[PBEsol ΔSCF on r2SCAN+rVV10 geometries] (-111)-oriented monoclinic ZrO2 after surface hydroxylation (4.5 × 10¹⁴ OH/cm² in bridging sites), F atom (bonded to C; one of 6 alike) of intact adsorbed hexafluoroacetylacetone (enol), adsorbate coverage of 0.75 per nm² (remark: not checked against measurements; at best metastable, as a reacted form is lower; a bond of the surface opens): core-level F 1s binding-energy shift (relative to F bonded to C in gaseous Hhfac, a mean over 6 such atoms) = -1.69 eV